Q: What does r2SCAN on r2SCAN+rVV10 geometries give for a Pca2_1 HfO2 (100) slab in vacuum (6 cation layers) (top and bottom surfaces each with 1 adsorbed H2O per 25 Å² cell, polar direction c) (remark: the same calculation in r2SCAN+rVV10 missed its lab check; the bare film is only metastable)?
A: The integral adsorption energy per H2O, starting from the uncovered film (negative for exothermic uptake) is -1.990 eV.

Q: What does DD-r2SCAN give for a substitutional Fe impurity at the Ge site in rutile GeO2 (P42/mnm, #136) (total spin moment of 2 μB in the 0 charge state and 3 μB in the -1 charge state, with a metastable structure in the -1 charge state) (remark: a lower electronic state was found)?
A: The (-/0) charge transition level above the VBM is 2.12 eV and the (-/0) charge transition level below the CBM is 2.88 eV.

Q: What does rev-vdW-DF2//r2SCAN+rVV10 give for the reaction 1/2 H2(g) → H(surface) on initially bare ZrN(100), after adsorbing 1.2 H per nm² (0.84 nm² cell) (remark: not checked against measurements)?
A: The mean energy of reaction for building up this coverage from zero is -0.09 eV.

Task: estimate the HSE result for N-doped amorphous Ga-Zn-O (one N_O, Ga:Zn = 1:2) (O site with d(O–Ga) = 1.85 Å and d(O–Zn) = 2.01, 2.01, 2.10 Å in the defect-free cell) (remark: a learned potential made the glass; not checked against measurements, and a related check on crystals missed; one site in one model; may include the glass's own relaxation).
Answer: (-/+) charge transition level above the VBM 1.19 eV

Q: What does GGA-PBEsol give for antipolar orthorhombic (Pbca) HfO2 with Ti on 6.25% of the cation sites (clamped to the polar phase's (111) plane at -2% biaxial strain, in its own lowest orientation, one quasi-random Hf30Ti2O64 cell) (remark: not checked against measurements)?
A: The shortest pseudocubic lattice parameter is 4.941 Å, the intermediate axis length of the pseudocubic unit cell is 4.998 Å and the max(apc, bpc, cpc) is 5.169 Å.

Q: What does HSE06-D3(BJ)//r2SCAN+rVV10 give for the ligand transfer F* + HCOOH → HCOO* + HF, which hands HCOO to a top Al atom (originally bonded to 4 F and 2 O) on amorphous AlOF (1.39 nm² cell) (remark: r2SCAN+rVV10 missed its lab check on barriers; a higher saddle may lie on the way; one site of one small amorphous model; other bonds change too; the barrier may be largely the molecule's release from another site; the starting site has a lower form)?
A: The activation barrier relative to the adsorbed state is 2.32 eV.

Task: estimate the r2SCAN+rVV10 result for hexagonal WSe2 (P63/mmc, #194) (polytype 2H, shear plane (10-10), shear direction [-12-10], other σij = 0) (remark: this method missed its lab check).
Answer: ideal shear strength (first maximum of the true stress) 10.3 GPa and theoretical shear strength normalised by the shear modulus 0.128

Task: estimate the LAK ΔSCF on r2SCAN geometries result for an O atom (neighbours Ga at 1.84 Å (which has 4 O), In at 2.08 Å (5 O), In at 2.19 Å (5 O); 2.13 Å from the defect) at an O vacancy (charge +2; the missing O was bonded to 2 In and 1 Ga; nearest metals Ga at 2.0 Å, In at 2.3 Å, In at 2.6 Å, Ga at 2.9 Å and Ga at 3.7 Å) in amorphous In-Ga oxide (In:Ga = 2:1) (remark: not checked against measurements; a learned potential made the glass; without the cell's charged background, about 0.2 eV higher per unit of positive charge).
Answer: O 1s binding energy relative to the average for oxygen in the defect-free film 0.37 eV

Task: estimate the rev-vdW-DF2 result for the band of the bend of OH bonded to Hf and Si (one mode per cell) at the reacting site after the step In-O-H* + HfCl4 → In-O-HfCl3* + HCl (earlier: InMe3 binds at O-H and loses Me as CH4, then H2O replaces the grafted group's Me with OH, releasing CH4 (twice)) on hydroxylated α-cristobalite SiO2(101) (single silanols, 4.9 OH/nm²) (cell area 1.6 nm²) (remark: not checked against measurements; the product may have lower forms).
Answer: infrared intensity per cell for polarization perpendicular to the surface 78 km/mol

Task: estimate the ωB97M-V with measured sublimation enthalpies and rev-vdW-DF2's formation energy of the solid result for the reaction Ti(CH3)2Cp2(g) + SiH3CH3(g) → TiSi(s) + 16/7 CpH(g) + H2(g) + 11/7 CH4(g) (remark: this method missed its lab check).
Answer: ΔH_rxn(298 K) -0.19 eV

Q: What does r2SCAN+rVV10//rev-vdW-DF2 give for Ru(CO)5 on the (0001) surface of ruthenium precovered with 3.8 CO species per nm² (surface cell area 1.59 nm²) (remark: the same calculation in rev-vdW-DF2 missed its lab check on clean surfaces; a ligand is bound by another atom than usual; it may split as it lands)?
A: The ΔE_ads (negative for stable adsorption) is -4.94 eV.

Q: What does RPBE on r2SCAN geometries give for a substitutional Li impurity at the Ni site in cubic Ni3Si (Pm-3m, #221) (remark: not checked against measurements)?
A: The heat of solution of lithium (references: bulk Li and bulk Ni) is 0.27 eV.

Task: estimate the DFT-LDA result for a parallel bilayer of boron phosphide in Ab Ab stacking (sites lettered from the bottom, anions in capitals) (remark: not checked against measurements).
Answer: energy relative to Ab Bc stacking 55.52 meV per unit cell and interlayer distance between facing atomic planes 4.130 Å

Task: estimate the one-shot HSE06 on r2SCAN+rVV10 orbitals and geometries result for a theta-Al2O3 (010) slab model (space group C2/m, 10 cation layers, no substrate) (indices based on a 11.8 × 2.9 × 5.6 Å unit cell, bare surfaces) (remark: not checked against measurements; the k-mesh can miss a band edge).
Answer: electron affinity from the bulk CBM, averaged over both surfaces 2.77 eV

Q: What does r2SCAN on HSE06 geometries give for a substitutional Li impurity at the Al site adjacent to a substitutional Ge impurity at the Al site in wurtzite AlN (charge +1, spin 1, about C1 symmetry, nucleus: N with 3 Al at 1.89 to 1.92 Å and 1 Li at 2.17 Å, with the most spin) (remark: the ground state is unsure)?
A: The ¹⁴N quadrupole coupling constant e²qQ/h is 5.36 MHz and the ∫(ρ↑ − ρ↓) dV over the atom's Voronoi cell is 0.717 electrons.

Task: estimate the ωB97X-D3(BJ) result for the gas-phase ligand exchange via proton transfer WBr5 + CH3CH(CH3)OH → W(CH3CH(CH3)O)Br4 + HBr.
Answer: ΔrS(298 K, 1 bar) -26.5 J/(mol K) and zero-point energy difference (products minus reactants) -11.2 kJ mol⁻¹

Q: What does r²SCAN give for H at an interstitial site adjacent to a substitutional Y impurity at the Zr site in ordered Hf0.5Zr0.5O2 (Pc, #7) (defect with net charge -2 in the polar orthorhombic polymorph, (001) planes occupied alternately by hafnium and zirconium) (remark: such values missed their lab check, which had only other elements; the frozen core may make Hf's shifts 10 to 20% too large)?
A: The Hf 4f binding energy shift relative to defect-free bulk in the initial-state approximation (single atom 2.6 Å from the defect centre) is -0.45 eV.

Task: estimate the r2SCAN+rVV10 result for a surface W atom (bonded to 10 W, and to Cl of the adsorbate; level with the adsorbate-free surface's top heavy atom; one of 4 alike) beside the adsorbed product of the step WCl4* → WCl3* + Cl* (earlier: WCl5 dissociates at its bond to Cl) on bare W(110) surface (θ = 0.88 nm⁻²) (remark: the product may have lower forms).
Answer: shortest W–W bond length 2.66 Å, W-W bond length (max) 3.18 Å and bond length between surface W and adsorbate Cl 2.59 Å

Task: estimate the r2SCAN ΔSCF result for In on Cd's site next to a vacancy of Te in zinc-blende CdTe (F-43m) (charge -1, atom: In with 3 Te at 3.10 to 3.16 Å and 2 Cd at 3.66 Å, part of the defect) (remark: such values missed their lab check, which had only other elements).
Answer: In 3d core-level binding energy shift relative to substitutional In on the Cd site in charge state +1 -1.49 eV, initial-state In 3d binding-energy shift with respect to the In_Cd defect with charge +1 -1.67 eV and In 3d XPS shift due to final-state effects (referenced to indium substituting for cadmium in the +1 charge state) 0.18 eV

Q: What does r²SCAN give for Al diffusion along the coincidence interface of Rh(111) with β-Si3N4(0001) (matched at 25:3 surface cells, rotated by 30°, Si3N4 strained by 2% and 2%) (remark: this method missed its lab check; an idealized interface)?
A: The energy of the segregated solute minus that at its most stable site in bulk Rh is -0.36 eV.

Q: What does LC-ωPBE-D3(BJ)/SMD//B3LYP-D4 give for the oxidation of the Si–Si bond in the silicon cluster model Si(SiH3)F2-SiH3 by HO2⁻ in aqueous solution (1 explicit waters beyond the reactants, c(etchant) = 1 mol/L, multistep oxidation) (remark: this method missed its lab check; no saddle was found, so a constrained structure stands in for it; with so few waters the separated reactants lie too high, so the etchant seems too reactive)?
A: The first transition-state free energy referenced to the reactants at infinite separation (silicon–oxygen bond formation, 25 °C) is 25.1 kJ mol⁻¹.

Task: estimate the harmonic transition-state theory on rev-vdW-DF2 result for the reaction TiCpCl3* → TiCpCl2* + Cl* on Si-terminated C54-TiSi2(111) precovered with 3.3 (Cp) per nm² (surface cell area 1.82 nm²) (remark: this method missed its lab check on clean surfaces' barriers; only an estimate, as no saddle converged; may be too fast, as any rise to the separated fragments isn't counted).
Answer: log10 kf(200 °C) in s⁻¹ 0.8, log10 kf(300 °C) in s⁻¹ 2.9, log10 kf(400 °C) in s⁻¹ 4.4 and decadic logarithm of the reactive sticking coefficient at 300 °C in the absence of blocking by the layer -9.1

Task: estimate the HSE06//r2SCAN+rVV10 result for the removal of one surface atom as TiCl4(g) on SrO-terminated (001) surface of tetragonal SrTiO3, bare before adsorbing 14.9 HCl per nm² (1.21 nm² surface cell) (remark: not checked against measurements; a lower structure may exist; a rebuilt layer, which a real surface needn't reach; an upper bound).
Answer: removal energy at the easiest site found, with any ligands taken from the surface 4.72 eV

Q: What does r²SCAN give for a perfect crystal of C11b MoSi2 (pulled normal to (112) at 0 K with the lateral lattice held and no shear, in its smallest cell, which allows no slip) (remark: not checked against measurements)?
A: The ideal tensile strength σ_max (peak normal stress) is 36.9 GPa.

Q: What does HSE06 on r2SCAN geometries give for an O atom (bonded to 3 Ga; 3.59 Å from the defect) at interstitial H (charge +1; as a hydroxyl; nearest metals Ga at 2.4 Å, Zn at 2.5 Å, Ga at 3.1 Å, Ga at 3.2 Å and Ga at 3.3 Å) in amorphous In-Ga-Zn oxide (In:Ga:Zn = 1:4:1) (remark: such values missed their lab check; a learned potential made the glass; includes a lasting rearrangement of the glass)?
A: The ¹⁷O QCC (C_Q) is 5.03 MHz.

Q: What does r2SCAN ΔSCF give for an O atom (neighbours Zn at 1.92 Å (which has 4 O), Zn at 1.93 Å (4 O), Zn at 1.97 Å (4 O), Zn at 1.97 Å (3 O); 2.5 Å from the defect) at an O vacancy with one H 2.4 Å away (charge -1; as H on metal; the missing O was bonded to 1 In and 3 Zn; the metals nearest to the vacant site are In at 1.7 Å, Zn at 1.8 Å, Zn at 2.0 Å, Zn at 2.3 Å and In at 3.3 Å) in amorphous In-Zn mixed oxide with a molar In-to-Zn ratio of 1:3 (remark: not checked against measurements; a learned potential made the glass; it may ionize in a larger cell; metals trap two of the electrons, and in HSE06 such forms are almost never as stable as charge +1; without the cell's charged background, about 0.2 eV higher per unit of positive charge)?
A: The O 1s binding energy relative to the average for oxygen in the defect-free film is -0.43 eV.

Task: estimate the ωB97M-V/SMD//B3LYP-D4 result for the aqueous cleavage of the Si-Ge bond of SiH(GeH3)(OH)-GeH3 (a cluster model of SiGe) by water (helped by H3PO4) (3 further explicit waters, etchant at 1 mol/L, direct path with no adduct) (remark: this method missed its lab check).
Answer: complexation free energy at 25 °C (reactant complex minus separated reactants) 16.9 kJ mol⁻¹, ΔG‡(TS1) from separated reactants for Si–O formation, Si–Ge cleavage and H transfer at 25 °C 97.2 kJ mol⁻¹, ΔG(INT) relative to isolated reactants (bond cleaved, new group on central atom, T = 25 °C) 81.6 kJ mol⁻¹, relative Gibbs energy of TS2 (2 H transfers, 25 °C, separated reactants = 0) 83.2 kJ mol⁻¹ and relative Gibbs energy of the post-reaction complex (25 °C, separated reactants as zero) -57.8 kJ mol⁻¹

Q: What does r²SCAN give for Au at an interstitial site in orthorhombic ordered Mg0.5Zn0.5O (Pmc21, #26) (atomically ordered alloy) (remark: the spin is unsure; a lower state may be missing)?
A: The number of unpaired electrons per defect of charge +2 is 1, the number of unpaired electrons per defect of charge +1 is 0.0 and the on-site magnetic moment of Au in the +2 charge state, integrated over the PAW sphere is 0.34 μB.

Q: What does r²SCAN give for a Ga atom (bonded to 4 O; 3.67 Å from the defect) at an O vacancy holding one H (charge -1; as H on metal; the missing O was bonded to 3 Ga; nearest metals Ga at 2.0 Å, Ga at 2.0 Å, Ga at 2.6 Å, In at 3.2 Å and Ga at 3.3 Å) in amorphous In-Ga mixed oxide with a molar In-to-Ga ratio of 1:2 (remark: not checked against measurements; a learned potential made the glass; metals trap two of the electrons, and in HSE06 such forms are almost never as stable as charge +1; without the cell's charged background, about 0.2 eV higher per unit of positive charge; with the core hole its sign may differ)?
A: The Ga 1s BE shift (initial state only) vs. mean Ga BE of the defect-free film is -0.06 eV and the initial-state contribution to the Ga 1s binding energy shift, referenced to the same atom with no defect present is -0.10 eV.

Task: estimate the RPBE+D4 result for Ag on the Cu sublattice at the coincidence-matched interface of Al-terminated θ-CuAl2(001) and bilayer graphene (solute coverage of one atom per 1.08 nm², surface unit cells matched 3:20, relative rotation 15°, 3.5% and -0.4% strain on graphene) (remark: not checked against measurements; an idealized interface, with no sites tried inside the graphene; its dispersion energy is unsure; its electronic state is unsure).
Answer: impurity segregation energy at the most favourable site with respect to a substitutional lattice site in bulk CuAl2 (negative = exothermic) -0.49 eV

Task: estimate the HSE06+rVV10 on r2SCAN+rVV10 geometries result for Nb adatom on a free-standing 1H-MoTe2 monolayer with a V_Te2 column vacancy (top and bottom Te of the same column missing) (remark: the same calculation in r2SCAN+rVV10 missed its lab check).
Answer: E_ads at the most favorable site, referenced to the isolated atom, positive for binding 6.22 eV, saddle-point energy for permeation relative to the free atom -5.28 eV, energy at the most stable site relative to an adatom on the pristine sheet -3.91 eV and ETS for penetration vs. adatom on the pristine sheet -2.97 eV

Q: What does GGA-PBEsol give for randomly placed Ir atoms on Cu sites in Cu (Fm-3m) (12.0 per 100 lattice sites)?
A: The atomic RMSD from ideal lattice sites is 0.04 Å and the ε₁,max over all cells, relative to the perfect crystal at equal volume, ±2 points is 0.2 %.